WTe3O12 (space group P-1, triclinic) was studied in r²SCANh, where its formation energy equals -1.24 eV per atom.

A (001)-oriented surface of CrMoO6 (space group P-1, triclinic) was studied in r²SCAN+rVV10, where its semilocal ionisation energy equals 8.93 eV and its semilocal electron affinity equals 6.82 eV.